* RhCu4Al5(110) surface in #83, 9.3 Å thick: vdW-DF-C09 D(E) averaged from about 0.2 eV below to about 0.2 eV above E_F 0.326 states/eV per atom
* Ta3Cu2Al3(11-20) surface in #156, 6.5 Å thick: HISS D(E) averaged from about 0.2 eV below to about 0.2 eV above E_F 0.365 states/eV per atom
* V3W3Ge2(10-10) surface in #155, 9.8 Å thick: r2SCAN D(E) averaged from about 0.2 eV below to about 0.2 eV above E_F 0.731 states/eV per atom
* NbAu2 in #191: BLYP D(E) averaged from about 0.2 eV below to about 0.2 eV above E_F 0.323 states/eV per atom, avg. Fermi velocity v_F 5.924 10⁵ m/s
* Ba3Ag2Sn2 in C2/m, (001) surface, 7.8 Å film: r²SCAN+SOC D(E) averaged from about 0.2 eV below to about 0.2 eV above E_F 0.745 states/eV per atom
* CaNi2P4(100) surface in #70, 6.4 Å thick: PBEsol D(E) averaged from about 0.2 eV below to about 0.2 eV above E_F 0.505 states/eV per atom
* WTi3O8(001) surface in #71, 10.0 Å thick: r2SCAN D(E) averaged from about 0.2 eV below to about 0.2 eV above E_F 0.277 states/eV per atom, near-E_F spin polarization 69.35 %, largest local magnetic moment (spin contribution) 0.878 Bohr magnetons
* Ca2GaSi(010) surface in #38, 6.6 Å thick: r2SCAN D(E) averaged from about 0.2 eV below to about 0.2 eV above E_F 0.535 states/eV per atom
* ZrAg2In in #225: HSE06 D(E) averaged from about 0.2 eV below to about 0.2 eV above E_F 0.307 states/eV per atom, avg. Fermi velocity v_F 7.892 10⁵ m/s
* V2IrC, thin film exposing the (11-20) face, roughly 7 angstroms thick, using the ordered phase's crystallographic axes, outermost iridium atoms replaced by ruthenium: optB88-vdW D(E) averaged from about 0.2 eV below to about 0.2 eV above E_F 0.855 states/eV per atom
* Ni7Al(100) surface in #139, 8.7 Å thick: r²SCAN+rVV10 D(E) averaged from about 0.2 eV below to about 0.2 eV above E_F 0.981 states/eV per atom, near-E_F spin polarization -65.52 %, largest local magnetic moment (spin contribution) 0.811 Bohr magnetons
* YbZnPb, thin film exposing the (10-10) face, thickness: approx. 8 Å: PBEsol (remark: doubtful) D(E) averaged from about 0.2 eV below to about 0.2 eV above E_F 2.189 states/eV per atom
* PtCu6 in #166: MS-PBEl D(E) averaged from about 0.2 eV below to about 0.2 eV above E_F 0.309 states/eV per atom
* Ba2In6Sn in P-3m1: SG4 D(E) averaged from about 0.2 eV below to about 0.2 eV above E_F 0.559 states/eV per atom
* V3Ru4Zn(11-20) surface in #166, 4.2 Å thick: r2SCAN D(E) averaged from about 0.2 eV below to about 0.2 eV above E_F 0.909 states/eV per atom
* TiPtAu in I4mm: rVV10 D(E) averaged from about 0.2 eV below to about 0.2 eV above E_F 0.496 states/eV per atom, avg. Fermi velocity v_F 3.886 10⁵ m/s